DFT results

Within r²SCAN, InHfY<sub>2</sub>N (P4/mmm) is found to have an electronic DOS in a window of about ±0.2 eV centered on the Fermi energy of 0.696 states/eV per atom, a direction-averaged ω<sub>p</sub> of 3.896 eV, a bare in-plane plasma frequency ω<sub>p</sub>,ab of 4.134 eV, a Drude plasma energy ħω_p along the c axis of 3.371 eV, a ρ × λ (directional average) of 13.69 10⁻¹⁶ Ω m² and a basal-plane ρλ of 12.42 10⁻¹⁶ Ω m².
PdIrHf<sub>2</sub> (I4/mmm) was studied in GGA-PBEsol, where its electronic DOS in a window of about ±0.2 eV centered on the Fermi energy equals 0.784 states/eV per atom and its avg. Fermi velocity v<sub>F</sub> equals 4.915 10⁵ m/s.
Within HSE, Ni<sub>2</sub>Nb (Cmcm) (under biaxial strain of +0.8% in the (001) plane) is found to have an electronic DOS in a window of about ±0.2 eV centered on the Fermi energy of 0.350 states/eV per atom.
Within optB88-vdW, PdNi<sub>2</sub>S<sub>4</sub> (Cmmm) (pressure: 12 GPa) is found to have an electronic DOS in a window of about ±0.2 eV centered on the Fermi energy of 0.564 states/eV per atom.
CuAuCa<sub>4</sub> (I422) (under biaxial strain of +2% in the (001) plane) was studied in vdW-DF3-opt2, where its electronic DOS in a window of about ±0.2 eV centered on the Fermi energy equals 0.741 states/eV per atom, its energy difference ΔE with respect to the unstrained lattice equals 4.359 meV per atom and its average in-plane stress (tensile positive) equals 1.256 GPa.
Within HSE12s, CrNb<sub>5</sub> (Cmmm) (under biaxial strain of -3.6% in the (010) plane) is found to have an electronic DOS in a window of about ±0.2 eV centered on the Fermi energy of 0.870 states/eV per atom, an energy difference ΔE with respect to the unstrained lattice of 16.85 meV per atom and an average in-plane stress (tensile positive) of -3.334 GPa.
Within HSE, RhIrMoV (Pmmm) is found to have an electronic DOS in a window of about ±0.2 eV centered on the Fermi energy of 0.656 states/eV per atom, an avg. Fermi velocity v<sub>F</sub> of 6.107 10⁵ m/s, a modulus of rigidity (Hill average) of 152.0 GPa, an isotropic Young's modulus in the Voigt–Reuss–Hill (VRH) scheme of 391.8 GPa, a Poisson's ratio ν<sub>H</sub> in the Hill approximation of 0.288 and an aggregate compressional wave velocity V<sub>P</sub> of 6.215 km s⁻¹.
Within r²SCAN, Si2GeGa (Cm) is found to have an electronic DOS in a window of about ±0.2 eV centered on the Fermi energy of 0.216 states/eV per atom, a direction-averaged ω<sub>p</sub> of 5.188 eV and a ρ × λ (directional average) of 18.91 10⁻¹⁶ Ω m².
Within HSE, Ti2WCu6 (P6/mmm) is found to have an electronic DOS in a window of about ±0.2 eV centered on the Fermi energy of 0.278 states/eV per atom.
Within r²SCAN, Ga<sub>2</sub>AgMg<sub>6</sub> (P-62m) is found to have an electronic DOS in a window of about ±0.2 eV centered on the Fermi energy of 0.327 states/eV per atom.
Sc<sub>2</sub>PN (P4/mmm) was studied in rVV10, where its electronic DOS in a window of about ±0.2 eV centered on the Fermi energy equals 0.076 states/eV per atom.
AlHfS (P4/nmm) was studied in LDA+SOC, where its electronic DOS in a window of about ±0.2 eV centered on the Fermi energy equals 0.347 states/eV per atom.
Within r²SCAN, Ag<sub>4</sub>CuCd (C2/m) is found to have an electronic DOS in a window of about ±0.2 eV centered on the Fermi energy of 0.261 states/eV per atom.
GaInB<sub>2</sub>N<sub>3</sub>Sb (Cm) was studied in r2SCAN+SOC, where its electronic DOS in a window of about ±0.2 eV centered on the Fermi energy equals 0.164 states/eV per atom.
Within r²SCAN, dimanganese nitride (P6<sub>3</sub>/mmc) (pressure: 2 GPa) is found to have an electronic DOS in a window of about ±0.2 eV centered on the Fermi energy of 0.818 states/eV per atom.
HfRhPdCu (Pmmm) was studied in r²SCAN, where its electronic DOS in a window of about ±0.2 eV centered on the Fermi energy equals 0.205 states/eV per atom and its avg. Fermi velocity v<sub>F</sub> equals 3.684 10⁵ m/s.
Within GGA-PBEsol, RbBC (P63/mmc) is found to have an electronic DOS in a window of about ±0.2 eV centered on the Fermi energy of 0.077 states/eV per atom, a modulus of rigidity (Hill average) of 96.53 GPa, an isotropic Young's modulus in the Voigt–Reuss–Hill (VRH) scheme of 229.3 GPa, an elastic stiffness constant C<sub>11</sub> of 379.0 GPa, an elastic stiffness constant C<sub>12</sub> of 74.76 GPa and an elastic stiffness constant C<sub>13</sub> of -0.85 GPa.
Ni<sub>3</sub>MgS<sub>4</sub> (P-43m) (lattice parameters set to MnNi<sub>3</sub>S<sub>4</sub> values) was studied in BEEF-vdW, where its electronic DOS in a window of about ±0.2 eV centered on the Fermi energy equals 0.893 states/eV per atom.
AlNi<sub>2</sub>Ca (R-3m) (lattice parameters set to CaNi<sub>2</sub>Ga values) was studied in rSCAN, where its electronic DOS in a window of about ±0.2 eV centered on the Fermi energy equals 0.573 states/eV per atom and its avg. Fermi velocity v<sub>F</sub> equals 4.814 10⁵ m/s.
HgTiHf (P4/nmm) (lattice parameters set to HfTiAg values) was studied in MS-PBEl, where its electronic DOS in a window of about ±0.2 eV centered on the Fermi energy equals 0.964 states/eV per atom.
Within WC, NiZr<sub>3</sub>O (Cmcm) is found to have an electronic DOS in a window of about ±0.2 eV centered on the Fermi energy of 0.697 states/eV per atom.
Within PBEsol+SOC, scandium digermanide (Cmcm) (uniaxially strained by +3.6% along [001], zero transverse strain) is found to have an electronic DOS in a window of about ±0.2 eV centered on the Fermi energy of 0.408 states/eV per atom.
AlCuNiTi (F-43m) (pressure: 4 GPa) was studied in rMS-RPBEl, where its electronic DOS in a window of about ±0.2 eV centered on the Fermi energy equals 0.496 states/eV per atom and its avg. Fermi velocity v<sub>F</sub> equals 3.391 10⁵ m/s.
Bi<sub>2</sub>HfBa (R-3m) (under biaxial strain of +1% in the (0001) plane) was studied in r2SCAN+SOC, where its electronic DOS in a window of about ±0.2 eV centered on the Fermi energy equals 0.227 states/eV per atom, its avg. Fermi velocity v<sub>F</sub> equals 5.456 10⁵ m/s, its energy difference ΔE with respect to the unstrained lattice equals 1.519 meV per atom and its average in-plane stress (tensile positive) equals 0.715 GPa.
MnGeAl (P4/nmm) (lattice parameters set to MnCoAl values) was studied in r²SCAN, where its electronic DOS in a window of about ±0.2 eV centered on the Fermi energy equals 0.477 states/eV per atom.
Ru<sub>3</sub>Ta<sub>2</sub>Sc (P4/mmm) was studied in HISS, where its electronic DOS in a window of about ±0.2 eV centered on the Fermi energy equals 0.292 states/eV per atom.
Within HSE, Ga<sub>2</sub>Pd<sub>2</sub>Lu (I4/mmm) is found to have an electronic DOS in a window of about ±0.2 eV centered on the Fermi energy of 0.444 states/eV per atom.
Within r2SCAN+D3(BJ)+SOC, ZnPtTi (Cmcm) (lattice parameters set to HfPtZn values) is found to have an electronic DOS in a window of about ±0.2 eV centered on the Fermi energy of 0.570 states/eV per atom.
CrNi5 (F-43m) was studied in PBEsol+SOC (remark: not the ground state), where its electronic DOS in a window of about ±0.2 eV centered on the Fermi energy equals 2.071 states/eV per atom, its largest atomic spin magnetic moment equals 2.444 μB and its magnitude of the largest atomic orbital magnetic moment equals 0.083 μB.
In3Sn2 (P-3m1) was studied in GGA-PBEsol, where its electronic DOS in a window of about ±0.2 eV centered on the Fermi energy equals 0.492 states/eV per atom.
CuAuCaGe<sub>2</sub> (I-4m2) was studied in HSE, where its electronic DOS in a window of about ±0.2 eV centered on the Fermi energy equals 0.273 states/eV per atom.
Within HSE, V<sub>3</sub>ZrC<sub>4</sub> (Pm-3m) is found to have an electronic DOS in a window of about ±0.2 eV centered on the Fermi energy of 0.404 states/eV per atom, a modulus of rigidity (Hill average) of 211.6 GPa, an isotropic Young's modulus in the Voigt–Reuss–Hill (VRH) scheme of 513.3 GPa, an elastic stiffness constant C<sub>11</sub> of 611.8 GPa, an elastic stiffness constant C<sub>12</sub> of 141.2 GPa and an elastic stiffness constant C<sub>44</sub> of 197.1 GPa.